Calculated properties

Task: estimate the rev-vdW-DF2//r²SCAN+rVV10 result for the reaction N-H* + MoO2Cl2 → N-MoO2Cl* + HCl at a full inhibitor layer of benzoic acid (bound by PhCOOH + NH2* → C7H5O2* + NH3; 4.3 per nm²), less one molecule per cell, on NH2/NH-terminated amorphous Si3N4 (4.3 NH2/nm², 4.3 NH/nm²) (1.16 nm² cell) (remark: not checked against measurements; its edge-sharing tetrahedra may be unusually reactive; one patch of a glass that a learned potential made; the slab has a lower form).
Answer: E(adsorbed products) − E(separated reactants) 0.42 eV and ΔE_rxn (separated reactants → separated products) 0.25 eV

Task: estimate the r²SCAN+rVV10 with spin–orbit coupling result for substitutional Zn on the Ga site in freestanding GaS monolayer (remark: such values missed their lab check).
Answer: (+1/0) level relative to the valence band maximum 0.30 eV, (+1/0) level's depth below the conduction band minimum 2.50 eV, vacuum-aligned ε(+1/0) -6.19 eV, (0/-1) level relative to the valence band maximum 1.00 eV, (0/-1) level's depth below the conduction band minimum 1.80 eV and vacuum-aligned ε(0/-1) -5.49 eV

Q: What does HISS give for a nearest-neighbor Li_Zn–H_i pair in InGaZnO4 (P2/m) (with its cations ordered, net spin 1 μB at charge +1 and 0 μB at charge 0)?
A: The total mass-weighted distortion ΔQ (+1/0) is 2.92 amu^½ Å and the maximum displacement of any atom between the q = +1 and q = 0 geometries is 0.16 angstrom.

Task: estimate the LC-ωPBE-D3(BJ)/SMD//B3LYP-D4 with no outer waters result for the aqueous half-reaction [MoF2(OH)2(H2O)2] + H⁺ + e⁻ ⇌ [MoF2(OH)(H2O)3] (remark: the same calculation in ωB97M-V/SMD missed its lab check; the method's mean absolute error on like measurements is 0.44 V).
Answer: standard redox potential (vs. SHE) -0.12 V

Task: estimate the HSE06 at r²SCAN's lattice result for N on O's site next to N on O's site in Cu2O (Pn-3m) (charge -1, D2d symmetry, local vibrational mode: the 2nd highest of 3, 2-fold degenerate) (remark: its lab check passed, but had no case like this).
Answer: wave number within the harmonic approximation 697 cm-1

Q: What does hybrid DFT (HSE06) give for a nearest-neighbor As_Si–Ga_Si pair in Si-I (in its lowest form at each charge)?
A: The change in defect formation energy at -1.5% volumetric strain under hydrostatic deformation, charge state 0 is 49 meV, the change in defect formation energy at +1.5% volumetric strain under hydrostatic deformation, charge state 0 is -49 meV, the ΔEf at -2% biaxial strain in the (001) plane, lowest-energy defect orientation, q = 0 is 78 meV, the ΔEf at +2% biaxial strain in the (001) plane, lowest-energy defect orientation, q = 0 is -86 meV, the change in defect formation energy at -1% strain under uniaxial stress along [110] for charge state 0, most favorable orientation is 18 meV and the change in defect formation energy at +1% strain under uniaxial stress along [110] for charge state 0, most favorable orientation is -20 meV.

Q: What does RPBE on r²SCAN geometries give for Al on Ta's site in amorphous Ta2N (mean over sites) (remark: not checked against measurements; a learned potential made the glass; sites were chosen for an easy hop of the host's atom)?
A: The binding energy to a neighboring Ta vacancy (positive = attractive) is 0.06 eV, the Em into a neighbouring V_Ta is 0.34 eV and the vacancy-hop activation energy relative to Ta self-diffusion (migration barrier difference minus binding energy) is -0.50 eV.

Q: What does DFT (r2SCAN) give for interstitial O in TiAl3 (I4/mmm) (another low site, O next to 1 Ti and 4 Al, 1.83 Å from the nearest ideal Ti site) (remark: not checked against measurements)?
A: The relative energy E_rel with respect to the site most favoured by r2SCAN (O with 3 Al and 2 Ti neighbours, no zero-point correction) is 0.03 eV.

Q: What does harmonic transition-state theory on optB88-vdW//rev-vdW-DF2 give for the reaction CH3CHCH* → CH2CHCH* + H* on Al/Co-terminated CoAl(110) (remark: the same calculation in rev-vdW-DF2 missed its lab check on barriers)?
A: The decadic logarithm of the forward rate coefficient in s⁻¹ at 200 °C is 3.0, the decadic logarithm of the forward rate coefficient in s⁻¹ at 300 °C is 4.6, the decadic logarithm of the forward rate coefficient in s⁻¹ at 400 °C is 5.8 and the base-10 logarithm of the per-site reverse rate constant in s⁻¹ at 300 °C and unit coverages is 3.8.

Q: What does DFT (PBEsol) give for Ni2Ga (P63/mmc) (r2SCAN structure) (remark: the lattice has imaginary phonons at 295 K in one or more functionals)?
A: The areal ballistic conductance for transport normal to the (0001) plane is 0.451 ×10¹⁵ S/m², the areal ballistic conductance for transport normal to the (10-10) plane is 0.747 ×10¹⁵ S/m², the areal ballistic conductance for transport normal to the (11-20) plane is 0.720 ×10¹⁵ S/m² and the areal ballistic conductance for transport normal to the (10-11) plane is 0.647 ×10¹⁵ S/m².

Task: estimate the DD-PBE0 + transition-state theory with r²SCAN prefactors result for H_i defect in amorphous In-Ga-Zn oxide, cation ratio In:Ga:Zn = 1:1:2 (162-atom sample no. 1) (remark: a learned potential made the glass; the activation energy is too high, to judge by measurements).
Answer: log10 of the defect diffusivity in cm²/s, charge +1, 100 °C -17.9, log10 of the defect diffusivity in cm²/s, charge +1, 200 °C -14.4, log10 of the defect diffusivity in cm²/s, charge +1, 300 °C -12.2 and log10 of the defect diffusivity in cm²/s, charge +1, 400 °C -10.7

Q: What does r²SCAN+rVV10 give for Pt_4/GaN(10-10) (clean surface) (lowest heaped or upright form)?
A: The smallest Pt-Pt separation within the cluster is 2.49 angstrom, the distance to the nearest surface N atom is 2.11 angstrom, the Q_Bader of the cluster is -0.25 e, the ms of the cluster (Hirshfeld, net) is 1.9 μ_B and the E_adh, frozen free-cluster reference (positive = bound) is 8.30 eV.